Computed values

InGaZnO4 (amorphous, quench rate = 3 K/ps), Ga atom (bonded to 4 O; 2.31 Å from the defect) at interstitial H (charge +1; as a hydroxyl; nearest metals Ga at 2.3 Å, Ga at 2.6 Å, In at 2.8 Å, In at 3.1 Å and In at 3.1 Å)
functional: DFT (r2SCAN)
remark: not checked against measurements; a learned potential made the glass; without the cell's charged background, about 0.2 eV higher per unit of positive charge; with the core hole its sign may differ
initial-state ΔBE(Ga 1s) vs. the Ga mean in the defect-free film: 0.51 eV
Ga 1s binding energy shift in the initial-state approximation, relative to the same atom without the defect: 0.28 eV

a-InGaZnO (In:Ga:Zn = 4:1:1), Ga atom (bonded to 4 O; to 5 O without the defect; 2.87 Å from the defect) at an O vacancy holding one H (charge +1; as H on metal; the missing O was bonded to 2 In and 1 Ga; nearest metals In at 2.0 Å, In at 2.2 Å, Ga at 2.9 Å, In at 3.3 Å and In at 3.9 Å)
functional: DFT (r2SCAN)
remark: not checked against measurements; a learned potential made the glass; includes a lasting rearrangement of the glass; without the cell's charged background, about 0.2 eV higher per unit of positive charge; with the core hole its sign may differ
initial-state ΔBE(Ga 1s) vs. the Ga mean in the defect-free film: 0.30 eV
Ga 1s binding energy shift in the initial-state approximation, relative to the same atom without the defect: 0.47 eV

a-GaZnO (Ga:Zn = 5:1), Ga atom (bonded to 4 O; 3.26 Å from the defect) at an O vacancy (charge +2; the missing O was bonded to 1 Ga and 2 Zn; nearest metals Ga at 2.3 Å, Zn at 2.9 Å, Ga at 2.9 Å, Zn at 2.9 Å and Ga at 3.3 Å)
functional: DFT (r2SCAN)
remark: not checked against measurements; a learned potential made the glass; without the cell's charged background, about 0.2 eV higher per unit of positive charge; with the core hole its sign may differ
initial-state ΔBE(Ga 1s) vs. the Ga mean in the defect-free film: 0.04 eV
Ga 1s binding energy shift in the initial-state approximation, relative to the same atom without the defect: 0.06 eV

a-InGaZnO (In:Ga:Zn = 1:3:2), Ga atom (bonded to 4 O; 3.96 Å from the defect) at an O vacancy holding one H (charge -1; as H on metal; the missing O was bonded to 1 In, 1 Ga and 1 Zn; nearest metals Zn at 1.8 Å, In at 2.3 Å, Ga at 2.8 Å, Zn at 3.2 Å and Ga at 3.5 Å)
functional: DFT (r2SCAN)
remark: not checked against measurements; a learned potential made the glass; metals trap two of the electrons, and in HSE06 such forms are almost never as stable as charge +1; includes a lasting rearrangement of the glass; without the cell's charged background, about 0.2 eV higher per unit of positive charge; with the core hole its sign may differ
initial-state ΔBE(Ga 1s) vs. the Ga mean in the defect-free film: 0.08 eV
Ga 1s binding energy shift in the initial-state approximation, relative to the same atom without the defect: -0.05 eV

a-InGaZnO (In:Ga:Zn = 2:3:1), Ga atom (neighbours O at 1.83, 1.89, 1.94 and 2.31 Å; H at 1.61 Å; nearest metal Ga at 2.90 Å; 1.61 Å from the defect) at interstitial H (charge -1; as H on metal; nearest metals Ga at 1.6 Å, Zn at 1.7 Å, Ga at 2.5 Å, Ga at 3.0 Å and In at 3.0 Å)
functional: DFT (r2SCAN)
remark: not checked against measurements; a learned potential made the glass; usually not the lowest form at this charge; includes a lasting rearrangement of the glass; without the cell's charged background, about 0.2 eV higher per unit of positive charge; with the core hole its sign may differ
initial-state ΔBE(Ga 1s) vs. the Ga mean in the defect-free film: -0.25 eV
Ga 1s binding energy shift in the initial-state approximation, relative to the same atom without the defect: 0.23 eV

amorphous Ga2O3 (a-Ga2O3), Ga atom (bonded to 4 O; 3.35 Å from the defect) at an O vacancy holding two H (charge +2; as one H on metal and a hydroxyl; the missing O was bonded to 4 Ga; nearest metals Ga at 1.8 Å, Ga at 2.1 Å, Ga at 2.2 Å, Ga at 2.4 Å and Ga at 3.3 Å)
functional: DFT (r2SCAN)
remark: not checked against measurements; a learned potential made the glass; without the cell's charged background, about 0.2 eV higher per unit of positive charge; with the core hole its sign may differ
initial-state ΔBE(Ga 1s) vs. the Ga mean in the defect-free film: 0.21 eV
Ga 1s binding energy shift in the initial-state approximation, relative to the same atom without the defect: 0.14 eV

amorphous In-Ga oxide (In:Ga = 1:5), Ga atom (bonded to 4 O; 3.93 Å from the defect) at an O vacancy (charge +2; the missing O was bonded to 3 Ga; nearest metals Ga at 2.0 Å, Ga at 2.2 Å, Ga at 2.3 Å, Ga at 3.2 Å and Ga at 3.9 Å)
functional: DFT (r2SCAN)
remark: not checked against measurements; a learned potential made the glass; without the cell's charged background, about 0.2 eV higher per unit of positive charge; with the core hole its sign may differ
initial-state ΔBE(Ga 1s) vs. the Ga mean in the defect-free film: 0.43 eV
Ga 1s binding energy shift in the initial-state approximation, relative to the same atom without the defect: 0.01 eV

amorphous In-Ga-Zn oxide (In:Ga:Zn = 1:1:4), Ga atom (bonded to 4 O; 3.48 Å from the defect) at an O vacancy (charge +2; the missing O was bonded to 1 In, 1 Ga and 2 Zn; nearest metals Zn at 1.7 Å, Zn at 2.1 Å, Ga at 2.3 Å, In at 2.7 Å and Zn at 3.1 Å)
functional: DFT (r2SCAN)
remark: not checked against measurements; a learned potential made the glass; without the cell's charged background, about 0.2 eV higher per unit of positive charge; with the core hole its sign may differ
initial-state ΔBE(Ga 1s) vs. the Ga mean in the defect-free film: 0.58 eV
Ga 1s binding energy shift in the initial-state approximation, relative to the same atom without the defect: 0.15 eV